1. amorphous InGaZnO4, O atom (bonded to 2 In, 1 Ga and 1 Zn; to 1 In, 1 Ga and 1 Zn without the defect; 2.60 Å from the defect) at an O vacancy holding two H (charge +2; as one H on metal and a hydroxyl; the missing O was bonded to 3 In and 1 Zn; nearest metals In at 2.0 Å, In at 2.3 Å, In at 2.4 Å, Zn at 2.4 Å and Zn at 3.0 Å): LAK on r2SCAN geometries (remark: such values missed their lab check; a learned potential made the glass; the sign means little, as η is near 1) C_Q (e²qQ/h) of ¹⁷O -2.44 MHz